Calculations on tetragonal silver zinc iodide (space group I4̄2m, #121) with r²SCAN+rVV10 yield a hole effective mass in the ab plane of 0.95 mₑ and a hole effective mass along [001] of 1.1 mₑ.
Calculations on cubic CrPS (space group P2₁3, #198) with r²SCAN shifted to the HSE06 gap yield a refractive index n (λ → ∞) of 3.40, an electronic contribution to the dielectric constant of 11.5, a refractive index at 589 nm of 4.03, a threshold energy for direct absorption of 1 per micrometer of 2.43 eV, a theoretical absorption onset relative to the band gap of 0.22 eV and a threshold energy for direct absorption of 10 per micrometer of 2.54 eV.
Calculations on C13H10N2O2 (space group P-1) with r²SCAN+rVV10 yield a me* at 4° from a of 5.5 mₑ, an electron effective mass at 19° from [11̄1̄] of 22 mₑ and an electron effective mass at 13° from [011̄] of 36 mₑ.
With r²SCAN+rVV10, we obtain for monoclinic Rb₃Pm₂AcSe₆ (space group C2/m, #12) a b-axis electron effective mass of 0.49 mₑ, a CB effective mass me* at 8° from the a* direction of 0.52 mₑ and a me* at 8° from c of 0.70 mₑ.